Computed values

According to HSE06 hybrid DFT, an O vacancy near the interface of HfO2 on Ge(001) (0.4 Å into the amorphous HfO2 from interface 1, the upper (001) face of Ge against HfO2, at a site bonded to 2 Ge + 1 Hf) (remark: one site in one model; one charge is only metastable; includes a wider rearrangement of the stack; this method missed its lab check; includes rebonding) has a vertical level above valence band of Ge (charge -1 to 0) of 0.16 eV, a relaxation energy after the vertical transition (charge -1 to 0) of 0.88 eV and a mass-weighted displacement ΔQ between the charge states (0/-1) of 29.0 amu^½ Å.